* amorphous indium-zinc oxide (1:1 In:Zn), Zn atom (bonded to 4 O; 2.82 Å from the defect) at an O vacancy holding one H (charge -1; as H on metal; the missing O was bonded to 3 In; nearest metals In at 2.1 Å, In at 2.2 Å, In at 2.3 Å, Zn at 3.1 Å and Zn at 3.2 Å): r2SCAN (remark: not checked against measurements; a learned potential made the glass; it may ionize in a larger cell; metals trap two of the electrons, and in HSE06 such forms are almost never as stable as charge +1; without the cell's charged background, about 0.2 eV higher per unit of positive charge; with the core hole its sign may differ) initial-state Zn 1s core-level binding energy shift relative to the Zn average in the defect-free film 0.21 eV, initial-state chemical shift of the Zn 1s XPS binding energy from the same atom's defect-free value -0.03 eV
* amorphous indium-zinc oxide (1:2 In:Zn), Zn atom (bonded to 4 O; 2.98 Å from the defect) at an O vacancy (charge +2; the missing O was bonded to 1 In and 3 Zn; nearest metals Zn at 1.9 Å, Zn at 2.3 Å, In at 2.3 Å, Zn at 2.6 Å and Zn at 2.9 Å): r2SCAN (remark: not checked against measurements; a learned potential made the glass; without the cell's charged background, about 0.2 eV higher per unit of positive charge; with the core hole its sign may differ) initial-state Zn 1s core-level binding energy shift relative to the Zn average in the defect-free film 0.04 eV, initial-state chemical shift of the Zn 1s XPS binding energy from the same atom's defect-free value 0.00 eV
* amorphous indium-zinc oxide (2:1 In:Zn), Zn atom (bonded to 4 O; 3.71 Å from the defect) at an O vacancy (charge 0; the missing O was bonded to 1 In and 2 Zn; nearest metals Zn at 1.7 Å, In at 1.8 Å, Zn at 2.4 Å, In at 3.5 Å and In at 3.5 Å): r2SCAN (remark: not checked against measurements; a learned potential made the glass; includes a lasting rearrangement of the glass; with the core hole its sign may differ) initial-state Zn 1s core-level binding energy shift relative to the Zn average in the defect-free film -0.31 eV, initial-state chemical shift of the Zn 1s XPS binding energy from the same atom's defect-free value -0.01 eV
* amorphous In-Ga-Zn-O (In:Ga:Zn = 2:1:3), Zn atom (bonded to 4 O; 3.88 Å from the defect) at interstitial H (charge -1; as a hydroxyl; nearest metals Zn at 2.5 Å, Zn at 2.5 Å, In at 2.7 Å, Ga at 2.7 Å and Zn at 3.2 Å): r2SCAN (remark: not checked against measurements; a learned potential made the glass; it may ionize in a larger cell; metals trap two of the electrons, and in HSE06 such forms are almost never as stable as charge +1; without the cell's charged background, about 0.2 eV higher per unit of positive charge; with the core hole its sign may differ) initial-state Zn 1s core-level binding energy shift relative to the Zn average in the defect-free film 0.19 eV, initial-state chemical shift of the Zn 1s XPS binding energy from the same atom's defect-free value -0.04 eV
* amorphous In-Ga-Zn-O (In:Ga:Zn = 10:1:1), Zn atom (bonded to 4 O; 3.59 Å from the defect) at an O vacancy holding one H (charge -1; as H on metal; the missing O was bonded to 2 In and 1 Ga; nearest metals In at 1.6 Å, In at 2.1 Å, Ga at 2.4 Å, Zn at 3.6 Å and In at 3.9 Å): r2SCAN (remark: not checked against measurements; a learned potential made the glass; it may ionize in a larger cell; metals trap two of the electrons, and in HSE06 such forms are almost never as stable as charge +1; without the cell's charged background, about 0.2 eV higher per unit of positive charge; with the core hole its sign may differ) initial-state Zn 1s core-level binding energy shift relative to the Zn average in the defect-free film 0.10 eV, initial-state chemical shift of the Zn 1s XPS binding energy from the same atom's defect-free value -0.24 eV
* a-InGaZnO$_4$ (cooling rate 3 K/ps), Zn atom (bonded to 4 O; 2.18 Å from the defect) at an O vacancy (charge 0; the missing O was bonded to 2 In and 2 Zn; nearest metals In at 1.9 Å, In at 1.9 Å, Zn at 2.2 Å, Zn at 2.3 Å and Ga at 3.4 Å): r2SCAN (remark: not checked against measurements; a learned potential made the glass; with the core hole its sign may differ) initial-state Zn 1s core-level binding energy shift relative to the Zn average in the defect-free film 0.54 eV, initial-state chemical shift of the Zn 1s XPS binding energy from the same atom's defect-free value 0.59 eV
* amorphous indium-zinc oxide (1:5 In:Zn), Zn atom (bonded to 4 O; 2.61 Å from the defect) at an O vacancy holding two H (charge 0; as two H on metals; the missing O was bonded to 2 In and 2 Zn; nearest metals Zn at 2.1 Å, Zn at 2.1 Å, In at 2.2 Å, In at 2.8 Å and Zn at 3.2 Å): r2SCAN (remark: not checked against measurements; a learned potential made the glass; with the core hole its sign may differ) initial-state Zn 1s core-level binding energy shift relative to the Zn average in the defect-free film -0.52 eV, initial-state chemical shift of the Zn 1s XPS binding energy from the same atom's defect-free value -0.19 eV
* amorphous Ga-Zn oxide (Ga:Zn = 1:5), Zn atom (bonded to 4 O; 3.75 Å from the defect) at an O vacancy holding one H (charge -1; as H on metal; the missing O was bonded to 4 Zn; nearest metals Zn at 1.6 Å, Zn at 1.7 Å, Zn at 1.7 Å, Zn at 2.2 Å and Zn at 3.5 Å): r2SCAN (remark: not checked against measurements; a learned potential made the glass; metals trap two of the electrons, and in HSE06 such forms are almost never as stable as charge +1; without the cell's charged background, about 0.2 eV higher per unit of positive charge; with the core hole its sign may differ) initial-state Zn 1s core-level binding energy shift relative to the Zn average in the defect-free film 0.07 eV, initial-state chemical shift of the Zn 1s XPS binding energy from the same atom's defect-free value -0.03 eV
* amorphous gallium-zinc oxide (1:1 Ga:Zn), Zn atom (bonded to 4 O; 3.92 Å from the defect) at interstitial H (charge -1; as H on metal; nearest metals Zn at 1.6 Å, Zn at 1.8 Å, Ga at 2.9 Å, Zn at 3.2 Å and Zn at 3.3 Å): r2SCAN (remark: not checked against measurements; a learned potential made the glass; usually not the lowest form at this charge; without the cell's charged background, about 0.2 eV higher per unit of positive charge; with the core hole its sign may differ) initial-state Zn 1s core-level binding energy shift relative to the Zn average in the defect-free film -0.06 eV, initial-state chemical shift of the Zn 1s XPS binding energy from the same atom's defect-free value -0.10 eV
* amorphous gallium-zinc oxide (1:2 Ga:Zn), Zn atom (bonded to 4 O; 3.65 Å from the defect) at an O vacancy (charge 0; the missing O was bonded to 2 Ga and 2 Zn; nearest metals Ga at 1.5 Å, Zn at 1.5 Å, Ga at 1.9 Å, Zn at 2.9 Å and Ga at 3.5 Å): r2SCAN (remark: not checked against measurements; a learned potential made the glass; with the core hole its sign may differ) initial-state Zn 1s core-level binding energy shift relative to the Zn average in the defect-free film -0.03 eV, initial-state chemical shift of the Zn 1s XPS binding energy from the same atom's defect-free value -0.28 eV
* amorphous In-Ga-Zn-O (In:Ga:Zn = 1:2:1), Zn atom (bonded to 4 O; 2.25 Å from the defect) at an O vacancy with one H 3.9 Å away (charge -1; as H on metal; the missing O was bonded to 1 In and 2 Ga; the metals nearest to the vacant site are In at 1.4 Å, Ga at 1.7 Å, Zn at 2.2 Å, Ga at 2.8 Å and Zn at 3.6 Å): r2SCAN (remark: not checked against measurements; a learned potential made the glass; metals trap two of the electrons, and in HSE06 such forms are almost never as stable as charge +1; without the cell's charged background, about 0.2 eV higher per unit of positive charge; with the core hole its sign may differ) initial-state Zn 1s core-level binding energy shift relative to the Zn average in the defect-free film 0.17 eV, initial-state chemical shift of the Zn 1s XPS binding energy from the same atom's defect-free value -0.05 eV
* amorphous In-Ga-Zn-O (In:Ga:Zn = 5:1:3), Zn atom (bonded to 5 O; to 4 O without the defect; 1.55 Å from the defect) at an O vacancy with one H 3.7 Å away (charge +1; as H on metal; the missing O was bonded to 3 In and 1 Zn; the metals nearest to the vacant site are Zn at 1.6 Å, In at 2.1 Å, In at 2.6 Å, Zn at 3.0 Å and In at 3.0 Å): r2SCAN (remark: not checked against measurements; a learned potential made the glass; without the cell's charged background, about 0.2 eV higher per unit of positive charge; with the core hole its sign may differ) initial-state Zn 1s core-level binding energy shift relative to the Zn average in the defect-free film -0.32 eV, initial-state chemical shift of the Zn 1s XPS binding energy from the same atom's defect-free value -0.19 eV
* amorphous In-Ga-Zn oxide (In:Ga:Zn = 1:1:2), Zn atom (bonded to 4 O; 3.84 Å from the defect) at an O vacancy holding two H (charge 0; as two H on metals; the missing O was bonded to 1 In, 1 Ga and 2 Zn; nearest metals In at 2.1 Å, Zn at 2.1 Å, Zn at 2.1 Å, Ga at 2.5 Å and Zn at 3.4 Å): r2SCAN (remark: not checked against measurements; a learned potential made the glass; with the core hole its sign may differ) initial-state Zn 1s core-level binding energy shift relative to the Zn average in the defect-free film -0.25 eV, initial-state chemical shift of the Zn 1s XPS binding energy from the same atom's defect-free value 0.19 eV
* amorphous In-Ga-Zn-O (In:Ga:Zn = 3:1:2), Zn atom (bonded to 5 O; 2.78 Å from the defect) at interstitial H (charge +1; as a hydroxyl; nearest metals In at 2.5 Å, Ga at 2.5 Å, In at 2.6 Å, In at 2.7 Å and Zn at 2.8 Å): r2SCAN (remark: not checked against measurements; a learned potential made the glass; without the cell's charged background, about 0.2 eV higher per unit of positive charge; with the core hole its sign may differ) initial-state Zn 1s core-level binding energy shift relative to the Zn average in the defect-free film 0.29 eV, initial-state chemical shift of the Zn 1s XPS binding energy from the same atom's defect-free value 0.14 eV
* amorphous In-Ga-Zn-O (In:Ga:Zn = 1:3:6), Zn atom (bonded to 4 O and 1 H; to 4 O without the defect; 2.00 Å from the defect) at interstitial H (charge -1; as H on metal; nearest metals Zn at 1.7 Å, Zn at 1.9 Å, Zn at 2.0 Å, Zn at 3.1 Å and Zn at 3.4 Å): r2SCAN (remark: not checked against measurements; a learned potential made the glass; usually not the lowest form at this charge; includes a lasting rearrangement of the glass; without the cell's charged background, about 0.2 eV higher per unit of positive charge; with the core hole its sign may differ) initial-state Zn 1s core-level binding energy shift relative to the Zn average in the defect-free film 0.02 eV, initial-state chemical shift of the Zn 1s XPS binding energy from the same atom's defect-free value 0.37 eV
* amorphous indium-zinc oxide (1:3 In:Zn), Zn atom (with a share of the trapped electrons; neighbours O at 1.97, 2.00 and 2.09 Å; nearest metal Zn at 2.57 Å; 1.78 Å from the defect) at an O vacancy (charge 0; the missing O was bonded to 1 In and 3 Zn; nearest metals Zn at 1.6 Å, Zn at 1.8 Å, Zn at 1.8 Å, In at 2.6 Å and Zn at 3.1 Å): r2SCAN (remark: not checked against measurements; a learned potential made the glass; with the core hole its sign may differ) initial-state Zn 1s core-level binding energy shift relative to the Zn average in the defect-free film 0.45 eV, initial-state chemical shift of the Zn 1s XPS binding energy from the same atom's defect-free value 0.85 eV
* amorphous In-Ga-Zn-O (In:Ga:Zn = 1:1:4), Zn atom (bonded to 4 O; 3.60 Å from the defect) at interstitial H (charge -1; as H on metal; nearest metals Zn at 1.7 Å, In at 2.0 Å, Zn at 2.8 Å, In at 3.3 Å and Zn at 3.4 Å): r2SCAN (remark: not checked against measurements; a learned potential made the glass; usually not the lowest form at this charge; without the cell's charged background, about 0.2 eV higher per unit of positive charge; with the core hole its sign may differ) initial-state Zn 1s core-level binding energy shift relative to the Zn average in the defect-free film 0.08 eV, initial-state chemical shift of the Zn 1s XPS binding energy from the same atom's defect-free value -0.10 eV